monoclinic Sc$_{2}$TaNbN$_{4}$O$_{2}$ (Pm)
functional: HSE06
atomic volume: 12.0 Å^3/atom

trigonal Cd$_{2}$Mg$_{6}$S$_{5}$Te$_{3}$ (P3m1), biaxially strained by -0.5% in the (0001) plane
functional: PBEsol
atomic volume: 26.5 Å^3/atom

orthorhombic GdAg$_{3}$Si$_{2}$ (Imma)
functional: PBE+U
atomic volume: 19.2 Å^3/atom

triclinic Rb$_{2}$PbHfSe$_{4}$ (P$\bar{1}$), P2/m configuration
functional: r2SCAN
atomic volume: 30.5 Å^3/atom